CH3CHCHC adsorbed on Ru(10-15) / rev-vdW-DF2 / shortest bond from adsorbate C to surface Ru: 2.04 Å / longest C-C bond length within the adsorbate: 1.51 Å / longest C-H bond length within the adsorbate: 1.12 Å